First-principles data

Compound	Symmetry	Case	Theory	Result
ScNi9In2	C2/m	-	vdW-DF-cx	N(E) within ~0.4 eV of E_F 1.209 states/eV per atom; spin polarization around the Fermi energy -9.58 %; maximum local spin moment 0.151 Bohr magnetons
Hf2Ta2CN3	P-3m1, no. 164	Nb_Ta, substitution level 1/8	optPBE-vdW	N(E) within ~0.4 eV of E_F 0.319 states/eV per atom
Hf2ZrNbS8	P3m1, no. 156	Cl_S (site 1 of 8), substitution level 1/32	r2SCAN+D3(BJ)	N(E) within ~0.4 eV of E_F 0.298 states/eV per atom
Mg3Y3PtPd2	P31m, no. 157	V_Y^0, calculated in a cell of 54 atoms	HSE06 hybrid DFT	N(E) within ~0.4 eV of E_F 0.557 states/eV per atom
Hf2Ti4PdSb	Pm, no. 6	-	LAK	N(E) within ~0.4 eV of E_F 0.978 states/eV per atom
Sr3CaPd4Cu2Ge6	Cm	-	vdW-DF2	N(E) within ~0.4 eV of E_F 0.534 states/eV per atom
6R-TaS2	R3m, no. 160	Pb_Ta (site 2 of 2), substitution level 1/8	rVV10	N(E) within ~0.4 eV of E_F 0.470 states/eV per atom
BiInNi2O6	R3, no. 146	V_Ni^0 (site 1 of 2), calculated in a cell of 40 atoms	HSE06 hybrid DFT	N(E) within ~0.4 eV of E_F 0.217 states/eV per atom